First-principles data

GdTiSbO6 (P312) / r2SCAN+U / calculated least direct gap 3.59 eV
Ti2NbGe2 (P4/mbm) / r²SCAN / bulk modulus 156 GPa
V2MoRe (Fm-3m) / r²SCAN / density 11.38 g/cm³ / energy above competing phases -12 meV/atom / cohesive energy 5.90 eV/atom / states at Fermi level 0.46 per eV per atom
BaCuO2 (Cmcm) / r2SCAN+U / density 5.86 g/cm³ / energy above competing phases -25 meV/atom
U2RuC2 (I4/mmm) / r²SCAN / density 13.40 g/cm³ / energy above competing phases -41 meV/atom / cohesive energy 6.82 eV/atom / states at Fermi level 0.43 per eV per atom
Cu2CdGeTe3Se (Cm) / r²SCAN / net magnetic moment 0.00 μB/atom
Ta6Nb5 (C2/m) / r2SCAN+rVV10 / bulk modulus 193 GPa
CaPtP(10-12) (P63/mmc) / r2SCAN+rVV10 / work function 4.04 eV